Simulation summary

1. MgNi4O8 (R-3m): r2SCAN+U calculated energy gap 0.78 eV
2. Bi2Ba3Te2S4 (R-3m, rhombohedral): hybrid DFT (HSE06) calculated energy gap 1.12 eV
3. In3SeS3 (I-43m, cubic), neutral In vacancy, indium-rich environment: DFT (r2SCAN) ΔEf -0.03 eV
4. ZrCrKS4 (P2/m, monoclinic): r2SCAN+rVV10 elongation of the crystal's equilibrium form 1.14, particle flatness (Wulff model) 1.661, percentage area of the main crystallographic form in the equilibrium habit 37 %, average surface energy of the equilibrium crystal shape 0.52 J/m^2, energy of formation for a particle 5 nanometres in size -1.427 eV atom⁻¹
5. VZrO4 (P2/c, monoclinic): r2SCAN+U density ρ 5.48 g/cm³, energy above the convex hull of competing phases 5 meV atom⁻¹
6. MgCdTe2 (P-4m2), neutral Cd vacancy, Cd-rich: r2SCAN+rVV10 ΔEf 3.34 eV
7. Cu32Ti16H (Fmm2, orthorhombic), treated as non-magnetic: DFT (r2SCAN) density ρ 7.38 g/cm³, cohesive energy of the solid 4.22 eV atom⁻¹, N(EF) 0.449 per eV per atom
8. CaLa2Te3 (P-3m1): r2SCAN+rVV10 shear modulus 25 GPa, Young's modulus 65 GPa
9. AuHf4C2N (R-3m, rhombohedral): DFT (r2SCAN) density ρ 13.90 g/cm³, energy above the convex hull of competing phases 36 meV atom⁻¹, cohesive energy of the solid 7.34 eV atom⁻¹, N(EF) 0.38 per eV per atom
10. MgAg2SiSe4 (Pc, monoclinic): r2SCAN+rVV10 density ρ 4.90 g/cm³, energy above the convex hull of competing phases 30 meV atom⁻¹, cohesive energy of the solid 3.57 eV atom⁻¹
11. MnHfGe (Pnma, orthorhombic): DFT (r2SCAN) V/N 16.5 Å^3/atom
12. Cs4SrH6 (R-3c): hybrid DFT (HSE06) calculated energy gap 3.96 eV
13. Mo2NbO8 (C2/m, monoclinic): r2SCAN+rVV10 density ρ 4.10 g/cm³, energy above the convex hull of competing phases 91 meV atom⁻¹, cohesive energy of the solid 6.07 eV atom⁻¹, N(EF) 0.29 per eV per atom
14. CuSbTe (C2/m, monoclinic): r2SCAN+rVV10 density ρ 6.79 g/cm³, energy above the convex hull of competing phases 33 meV atom⁻¹, cohesive energy of the solid 3.18 eV atom⁻¹, N(EF) 0.35 per eV per atom
15. OsTh2Si2 (C2/m, monoclinic): r2SCAN+rVV10 (remark: the magnetic order is undecided) total magnetic moment per atom 0.08 μ_B/atom
16. Hf3Zr2Al2Si2 (P21/c): DFT (r2SCAN) E_form -0.62 eV atom⁻¹
17. Sn5W8O22 (P63/m): DFT (r2SCAN) density ρ 8.31 g/cm³, energy above the convex hull of competing phases 6 meV atom⁻¹, cohesive energy of the solid 6.04 eV atom⁻¹
18. orthorhombic CaHfO3 (Pnma): r2SCAN+rVV10 total magnetic moment per atom 0.00 μ_B/atom
19. CuAu-ordered In0.5Ga0.5Sb, Ga antisite on the In site: the study of a defect (r2SCAN+rVV10, against HSE06's band edges) defect formation energy (DFE) with EF at the center of the band gap, under defect-favoring growth conditions -0.02 eV
20. Be2AsN3 (010) surface (Cmc21, orthorhombic): DFT (r2SCAN) surface energy σ 1.69 J/m^2
21. ZnCuMg2 (Fm-3m, cubic): DFT (r2SCAN) E_form -0.07 eV atom⁻¹
22. MgCd3S4 (P-43m), neutral Cd vacancy, Cd-rich: r2SCAN+rVV10 ΔEf 4.58 eV
23. Sn3Au2 (Pnma, orthorhombic): r2SCAN+rVV10 V/N 24.0 Å^3/atom
24. Ag8Ge4TeSe4S7 (P1, triclinic): r2SCANh calculated SOC-corrected band gap 1.29 eV, density ρ 5.22 g/cm³, energy above the convex hull of competing phases 21 meV atom⁻¹